Calculated properties

compound  space group  theory  result
LiNaO3Pt  P21/m, no. 11  r2SCAN  hole effective mass m_h* at 18° to the [101] axis 3.3 m₀; hole effective mass along the b axis 4.5 m₀; effective hole mass m_h parallel to [10−1] 11 m₀
ScZnAl2  Cmcm  r2SCAN  DOS at E_F 0.28 per eV per atom
NbTi3  P63/mmc, no. 194  r2SCAN  ε_2^inter(3 eV) 19; ε_2^inter(5 eV) 8.3
Hf2NbZn  P4/mmm, no. 123  r2SCAN  electric field gradient V_zz at Hf 8.39 ×10²¹ V/m²; η of the EFG at Hf 0.00; magnitude of C_Q(Hf) 684 MHz; highest zero-field quadrupole resonance frequency of the Hf nuclei 147 MHz; electric field gradient V_zz at Nb 7.83 ×10²¹ V/m²; η of the EFG at Nb 0.00
CaAlSiH  P3m1  r2SCAN + SOC  spin splitting of the valence band 0.00 meV; valence-band spin-splitting coefficient α 0.05 eV Å; conduction band spin-splitting energy 0.00 meV
BaGa4IrPd2  R-3m, no. 166  r2SCAN  unscreened Drude plasma energy 4.50 eV; unscreened plasma energy (minimum over polarisation directions) 2.41 eV; lowest-energy plasmon 12.49 eV; quasi-static Q_LSPR (−ε_1/ε_2) at 633 nm 0.12; solar-weighted absorptance of an optically thick sample 46 %; luminous transmittance T_lum for a 10 nm thin film 36 %
Br8K3PuRb3  R-3m, no. 166  r2SCAN+U  formation energy per atom -1.97 eV per atom
AlBaGe  P-6m2, no. 187  r2SCAN  volume-normalized absorption cross section of a small nanosphere in water (400–700 nm) 12 μm²/μm³; volume-normalized absorption cross section of a small nanosphere in water (700–1350 nm) 7.7 μm²/μm³